First-principles data

SbSe$_2$ in Cmc2$_1$ was studied in r2SCAN+rVV10, where its calculated density equals 5.80 g/cc, its ΔE vs. competing phases equals 16 meV atom⁻¹ and its cohesive energy E$_c$ equals 2.96 eV/atom. Na$_2$SiP$_2$ in Ibam was studied in r²SCAN, where its calculated density equals 2.08 g/cc, its ΔE vs. competing phases equals -49 meV atom⁻¹ and its cohesive energy E$_c$ equals 3.24 eV/atom.